Formula & Space group & Method & Reflectance (450 nm) [%] & Reflectance (550 nm) [%] & Reflectance (633 nm) [%] & Reflectance (650 nm) [%] \\
\hline
SrPtZn & P4/nmm & DFT-r2SCAN & 46 & 61 & 62 & 61 \\
Sc4IrZnGa2 & R-3m & DFT-r2SCAN & 46 & 48 & 49 & 50 \\
Fe5Ir3 & Cmmm & DFT-r2SCAN & 52 & 51 & 53 & 53 \\
MnNi8 & I4/mmm & DFT-r2SCAN & 63 & 66 & 62 & 62 \\
La4Ru2Zn & R-3m & DFT-r2SCAN & 53 & 49 & 49 & 49 \\
Au2Bi3 & P21/m & r²SCAN+rVV10 & 66 & 68 & 71 & 72 \\
Zr4AuGaC2 & P-6m2 & DFT-r2SCAN & 45 & 41 & 46 & 47 \\
Ca3Rh4Sn2 & C2/m & DFT-r2SCAN & 50 & 53 & 55 & 55 \\
Mg2Sb & C2/m & DFT-r2SCAN & 52 & 44 & 46 & 45 \\
ZrRh & Pnma & DFT-r2SCAN & 51 & 51 & 51 & 52 \\
MgAu2Zn2Ga2 & C2/m & DFT-r2SCAN & 73 & 63 & 59 & 59 \\
HfZrCSb & P-6m2 & DFT-r2SCAN & 44 & 52 & 58 & 58 \\
Ir3PdSi4 & Pm & DFT-r2SCAN & 43 & 42 & 42 & 41 \\
V3W4Mo4 & C2/m & DFT-r2SCAN & 56 & 56 & 58 & 59 \\
NbRh3Ga2 & P4/mmm & DFT-r2SCAN & 49 & 56 & 56 & 56 \\
CmRhIr & Imma & DFT-r2SCAN & 58 & 63 & 67 & 67 \\